crystal, system, functional, remark, result
dehydrated amorphous SiO2 surface exposing strained silicon atoms and bearing 1.4 free OH groups per square nanometer, "C atom (bonded to 3 H and C; 1.1 Å above the adsorbate-free surface's top heavy atom; one of 2 alike) of intact adsorbed SiH2(NEt2)2, adsorption density 0.69 nm⁻²", r2SCAN ΔSCF on r2SCAN+rVV10 geometries, "not checked against measurements; one small patch, and a learned potential made the glass; the surface is metastable, as it has a lower form; at best metastable, as a reacted form is lower", C 1s core-level shift (CLS) relative to C bonded to 3 H and C in gas-phase SiH2(NEt2)2 0.49 eV; initial-state part of the C 1s shift (relative to C bonded to 3 H and C in gaseous SiH2(NEt2)2) 1.07 eV; final-state (screening) part of the C 1s shift (relative to C bonded to 3 H and C in gaseous SiH2(NEt2)2) -0.58 eV
"hydroxylated (-111) surface of monoclinic HfO2 (2.3 terminal OH/nm², 2.3 bridging OH/nm², 2.3 H2O/nm²)", "C atom (bonded to 3 H and O) of intact adsorbed MeOH, adsorption density 0.76 nm⁻²", HSE06 ΔSCF on r2SCAN+rVV10 geometries, not checked against measurements, BE(C 1s) − BE(1s of C bonded to 3 H and O in gaseous MeOH) -0.44 eV